First-principles data

- hexagonal scandium gold germanide (ScAuGe) (space group P-6m2, No. 187): r²SCAN solar absorptance of an opaque sample 47 %, luminous transmittance T_lum for a 10 nm thin film 24 %, spectral width of the indefinite-permittivity range 0.00 eV, ⟨ε2^inter⟩ (800–2500 nm) 21
- orthorhombic La2GeS5 (space group Pbam, No. 55): r²SCAN solar absorptance of an opaque sample 71 %, luminous transmittance T_lum for a 10 nm thin film 61 %, spectral width of the indefinite-permittivity range 0.00 eV, ⟨ε2^inter⟩ (800–2500 nm) 4.3
- orthorhombic Ba-Sr-Pd-Pt compound BaSrPdPt (space group Amm2, No. 38): r²SCAN solar absorptance of an opaque sample 54 %, luminous transmittance T_lum for a 10 nm thin film 36 %, spectral width of the indefinite-permittivity range 0.00 eV, ⟨ε2^inter⟩ (800–2500 nm) 24
- tetragonal Ag2AuAsSe4 (space group I-4, No. 82): r2SCAN+rVV10 solar absorptance of an opaque sample 66 %, luminous transmittance T_lum for a 10 nm thin film 49 %, spectral width of the indefinite-permittivity range 0.00 eV, ⟨ε2^inter⟩ (800–2500 nm) 12